As substituting for Si at the tetragonal MoSi2(110)/N-terminated TiN(111) coincidence interface, one solute atom per 0.71 nm², matched at 4:9 surface cells, rotated by 0.1°, TiN strained by 0.9% and 0.6% | RPBE (remark: the same calculation in r2SCAN missed its lab check; an idealized interface, with no sites tried inside the TiN; the fracture surfaces are metastable) | Rice-Wang ΔW_sep per solute, solute retained on the cleaved MoSi2 surface (< 0 embrittling): -1.10 eV
Ta substituting for Si at the (211) twin boundary in C11b MoSi2, one solute atom per 0.85 nm² | r2SCAN meta-GGA (remark: not checked against measurements) | free-surface minus interface segregation energy per solute atom (Rice-Wang, negative = embrittling), with the most stable site on either fracture surface: 0.81 eV | ΔW_sep per unit area with the solute on its preferred fracture surface, at the most stable site: 0.15 J/m2 | E_seg^FS (substitutional in bulk MoSi2 → lowest-energy site on either fracture surface, negative = bound): -1.93 eV
IrAl(110)/WC-type TaN(0001) CSL heterointerface (Ta-terminated TaN) with interstitial F, one solute atom per 1.14 nm², matched at 9:16 surface cells, rotated by 5.9°, TaN strained by -0.4% and -4.2% | r2SCAN meta-GGA (remark: this method missed its lab check; an idealized interface, with no sites tried inside the TaN; the host has moments that may be an artifact; the conductor would break within itself first) | Rice-Wang ΔW_sep per solute, solute retained on the cleaved IrAl surface (< 0 embrittling): -2.40 eV | shift in the work of separation per unit interface area due to segregation, for cleavage leaving the solute on IrAl: -0.34 J/m2
Cr impurity at the Σ5 (210)[001] symmetric tilt grain boundary in face-centered cubic Rh, one solute atom per 0.81 nm² | RPBE (remark: only its sign in r2SCAN was checked against measurements) | free-surface minus interface segregation energy per solute atom (Rice-Wang, negative = embrittling), with the most stable site on either fracture surface: 0.00 eV